Computed values

compound & space group & case & functional & remark & result & measured \\
\hline
alpha-NbO2 & I41/a & -1% biaxial strain in the (001) plane & DFT-HSE06 & without LO-TO splitting & highest phonon wavenumber at q = 0 (without LO–TO splitting) 844 cm-1 & - \\
Sc4Rh8Zn2AlGa & I4/mmm & - & DFT-PBEsol & - & heat of formation -0.9 eV/atom & - \\
C$_{10}$H$_{4}$Br$_{4}$N$_{2}$ & #9 & at 4 GPa & r2SCAN+D3(BJ) & doubtful & directionally averaged hole effective mass (harmonic mean) 5.216 m₀ & - \\
ilmenite cadmium metastannate & #148 & uniaxially strained by +2.4% along [1-100] & evGW@r2SCAN & - & calculated lowest direct band-gap energy E$_{dir}$ 2.999 eV & unstrained CdSnO3 (ilmenite, R-3): band gap 3.07 eV \\
TiTa$_{5}$Ge$_{3}$ & #146 & (0001) plane strained biaxially by +1.6% & DFT-HSE06 & - & DOS near E$_{F}$ (about ±0.2 eV) 0.365 states/eV per atom; strain energy E$_{s}$ 4.721 meV/atom; average in-plane stress (tensile positive) 2.402 GPa & - \\
BaSrPb2Zn2N4 & Amm2 & - & DFT-PBEsol & without LO-TO splitting & highest phonon wavenumber at q = 0 (without LO–TO splitting) 724 cm-1 & - \\
Cu$_{7}$Sn & #225 & - & DFT-PBEsol & - & average volume per atom 13 Å3/atom & - \\
MnPdNiGa & I-4m2 & +2% biaxial strain in the (001) plane & PET-OMat-S (machine-learned potential) & - & strain energy E$_{s}$ 2.419 meV/atom; average in-plane stress (tensile positive) 1.374 GPa & - \\
PbZnTe$_{2}$ & #160 & (0001) plane strained biaxially by -1% & HSE06+D3 & without LO-TO splitting & highest phonon wavenumber at q = 0 (without LO–TO splitting) 216 cm-1 & - \\
CoCu & #221 & - & DFT-r2SCAN & without LO-TO splitting & highest phonon wavenumber at q = 0 (without LO–TO splitting) 272 cm-1 & - \\
Tl$_{2}$MnSnTe$_{4}$ & #121 & (001) plane strained biaxially by +2% & TPSS & - & net spin moment 0.0 μ_B/atom & - \\
AuInS$_{2}$ & #84 & (001) plane strained biaxially by +0.5% & DFT-HSE06 & - & a-axis length 6.414 Å; c 6.772 Å; crystallographic density D$_{x}$ 4.481 g/cm³; average nearest-neighbour interatomic distance 2.351 Å; shortest S–X distance (X in the first shell) 2.300 Å; d$_{max}$ from S to its first coordination shell 2.505 Å & - \\
Y2PdPtGa4Al8 & I4/mmm & - & SevenNet-l3i5 (machine-learned potential) & - & heat of formation -0.6 eV/atom & - \\
Cd$_{2}$Hg$_{2}$SSe$_{3}$ & #160 & - & DFT-HSE06 & - & calculated energy band gap 0.5 eV & - \\
CdCu$_{4}$In & #216 & - & DFT-r2SCAN & - & crystallographic density D$_{x}$ 9.173 g/cm³; average nearest-neighbour interatomic distance 2.630 Å; a-axis length 7.038 Å; average Cd-site bond length (16 nearest neighbors) 2.950 Å & - \\
CdAsP & #5 & - & BEEF-vdW & - & heat of formation -0.1 eV/atom & - \\
CaAgTe$_{2}$ & #123 & - & r2SCAN-L & - & average volume per atom 29 Å3/atom & - \\
VMoWReSe$_{8}$ & #25 & - & OFR2 & doubtful: it includes the strain energy of another functional's geometry & heat of formation -0.6 eV/atom & - \\
Ni$_{2}$CuIn$_{2}$ & #156 & - & DFT-r2SCAN & - & second-order elastic constant C$_{33}$ 233.8 GPa; second-order elastic constant C$_{44}$ 26.76 GPa; ν$_{H}$ 0.355; longitudinal acoustic velocity (polycrystalline average) 4.453 km s⁻¹; transverse sound velocity v$_{t}$ of the polycrystalline aggregate 2.112 km s⁻¹; elastic Debye temperature θ$_{D}$ 281.8 K & - \\
Bi$_{3}$S$_{3}$O$_{2}$ & #139 & - & rev-vdW-DF2 & - & directionally averaged hole effective mass (harmonic mean) 0.891 m₀ & - \\
HfZrTi$_{2}$O$_{8}$ & #111 & - & DFT-HSE06 & - & heat of formation -3.3 eV/atom & - \\
ordered InAs$_{0.5}$P$_{0.5}$ & #123 & [001], [110] shear strain component = +2.25% & DFT-HSE06 & - & calculated energy band gap 0.0 eV & - \\
Cr2FeGaN & P4/mmm & +1.2% biaxial strain in the (001) plane & DFT-PBEsol & - & strain energy E$_{s}$ 5.016 meV/atom; average in-plane stress (tensile positive) 6.234 GPa & - \\
MgSn & #221 & - & DFT-HSE06 & doubtful & avg. Fermi velocity v$_{F}$ 15.73 10⁵ m/s & - \\